DFT results

GaInSb2 [P3m1, trigonal], (11-20) surface plane, film thickness 4.5 Å / GGA-PBE / IP 4.85 eV